| crystal | symmetry | case | functional | lattice thermal conductivity along c at 300 K by the Boltzmann equation in r2SCAN [W/(m K)] |
|---|---|---|---|---|
| BiGeTe3 | R-3 | temperature: 300 | r²SCAN+D4 | 0.72 |
| Sr3Ga2O6 | I4/mmm | temperature: 300, grain: 20 | DFT (r2SCAN) | 4.53 |
| Mg2Sn2As3P | C2 | temperature: 300 | DFT (r2SCAN) | 11.86 |
| Mg2ZnS3 | Cmc21 | temperature: 300 | DFT (r2SCAN) | 15.88 |